When the dissociation step *Al(CH$_3$)F$_2$ → *AlF$_2$ + *CH$_3$ on the (110) facet of RuAl terminated by both Al and Ru is calculated with rev-vdW-DF2, the Al-C bond length in the transition state (breaking bond) is 2.29 angstrom, the ν$_{imag}$ of the transition state (magnitude, slab frozen) is 70 1/cm, the net Bader charge of the adsorbate at the transition state is -0.01 e and the zero-point energy contribution to the forward activation barrier is -0.02 eV.
When the adsorbed product of the step O-H* + InMe3 → O-InMe2* + CH4 on hydroxylated ($\bar{1}$11) face of monoclinic-phase HfO$_2$ bearing 2.3 terminal and 2.3 bridging OH groups per square nanometer (0.76 nm⁻² coverage) is calculated with r2SCAN on r2SCAN+rVV10 geometries (remark: the product may have lower forms), the adsorbate-induced VL shift vs. the surface before adsorption is -0.25 eV.
We ran optB88-vdW//rev-vdW-DF2 on CH3Br adsorbed on Si-terminated Mo5Si3(110) (remark: the same calculation in rev-vdW-DF2 missed its lab check on binding energies) and found that its adsorption free energy in the harmonic approximation at 200 °C and 10 Pa is 0.51 eV, its adsorption free energy in the harmonic approximation at 300 °C and 10 Pa is 0.74 eV and its adsorption free energy in the harmonic approximation at 400 °C and 10 Pa is 0.96 eV.
When the aqueous cleavage of the Si-C bond of SiF3-C≡CH (a cluster model of a low-k film, as made or after a plasma) by OH⁻ (3 further explicit waters, etchant at 1 mol/L, an alternative to the lowest path found, associative path) is calculated with LC-ωPBE-D3(BJ)/SMD//B3LYP-D4 (remark: this method missed its lab check; rough, as a constrained structure stands in for a saddle), the overall free-energy barrier ΔG‡ (25 °C, largest climb from the reactants or any earlier minimum) is 96.1 kJ mol⁻¹.
When a Ga atom (bonded to 4 O at 1.84 to 1.93 Å) in amorphous multicomponent oxide with In, Ga and Zn cations in a mole ratio of 2:1:2 (pristine, quenched model 5) is calculated with DFT (r2SCAN) (remark: such values missed their lab check; a learned potential made the glass), the ⁷¹Ga quadrupolar coupling constant C_Q is 17.4 MHz and the η$_Q$ is 0.34.
We ran hybrid DFT (HSE06) on a N monovacancy next to C incorporated on the N sublattice in cubic BN (#216) (charge -1, spin 1/2, about Cs symmetry, nucleus: B with 4 N at 1.55 to 1.57 Å, 4.5 Å from the atom with the most spin) (remark: in a test radical the isotropic part was over 25% off the all-electron value) and found that its isotropic hyperfine parameter a for ¹¹B is 7.56 MHz and its ¹¹B anisotropic hyperfine constant b (A∥ = a + 2b) is 0.85 MHz.
We ran hybrid DFT (HSE06) on an O monovacancy close to the am-SiO$_2$/beta-Ga$_2$O$_3$($\bar{2}$01) heterointerface (5.8 Å into the amorphous SiO2 from interface 2, at a site bonded to 2 Si, Fermi level at the VBM of β-Ga2O3, against O2 molecules) (remark: one site in one model; not checked against measurements) and found that its ΔH$_f$ (q = 0) is 5.89 eV.
We ran hybrid DFT (HSE06) on H_i near the SiO$_2$/Si(001) interface in model 2 (bonded to 2 Si (charge +1) or 1 Si (charge -1), 0.1 Å into Si from interface 1) (remark: one site in one model; its rebonding leaves an atom further out short of a bond; this method missed its lab check) and found that its Fermi contact coupling of 29Si at the atom carrying the most spin, charge state 0 is -246.8 MHz.
When rhenium interstitial in amorphous Cu$_{50}$Zr$_{50}$ (seeded in the largest open-volume sites and relaxed, site-averaged) is calculated with PBEsol on r2SCAN geometries (remark: the same calculation in r2SCAN missed its lab check; a learned potential made the glass; single hops understate the barrier to diffusion), the single-hop diffusion barrier, easiest hop is 0.82 eV.
When Al(dmap)I adsorbed on Al-terminated NiAl(100) (dmap: 1-dimethylamino-2-propoxide) is calculated with rev-vdW-DF2 (remark: this method missed its lab check; some starts fell apart, so it may be short-lived), the E$_{form}$ (ref. Al(s), CH$_4$(g), H$_2$O(g), NH$_3$(g), HI(g), H$_2$(g)) is -0.23 eV.
When a Si atom (in Cl2HSi; bonded to H and 2 Cl, and to O of the surface) of reacted SiHCl3 (split into Cl2HSi (on O) and Cl (on In)) on clean In$_2$O$_3$(111) (bixbyite, space group Ia-3) (0.56 nm⁻² coverage) is calculated with r2SCAN ΔSCF on r2SCAN+rVV10 geometries (remark: its lab check passed, but had no case like this; other products may be lower), the binding energy E$_b$ of the silicon 2p3/2 level with respect to the vacuum level of the surface without adsorbates (calibrated to one measured line) is 108.27 eV.
We ran LAK on r2SCAN geometries on a Ga atom (neighbours O at 1.84, 1.86 and 1.88 Å; nearest metal Ga at 3.01 Å; 2.94 Å from the defect) with the most spin in its sphere at an O vacancy holding one H (charge 0; as H on metal; the missing O was bonded to 1 In and 2 Ga; nearest metals Ga at 1.8 Å, In at 2.2 Å, Ga at 2.3 Å, Ga at 3.3 Å and Ga at 3.7 Å) in a-InGaO (In:Ga = 1:2) (remark: not checked against measurements; a learned potential made the glass; the isotropic part lacks core polarization; this form is never the stable one in HSE06) and found that its a$_{iso}$ for ⁶⁹Ga is 2701 MHz, its ⁶⁹Ga hyperfine tensor principal component with the smallest absolute value is 2618 MHz, its ⁶⁹Ga hyperfine coupling A$_{yy}$ (intermediate-magnitude principal value) is 2619 MHz and its largest-magnitude principal component of the gallium-69 hyperfine interaction is 2866 MHz.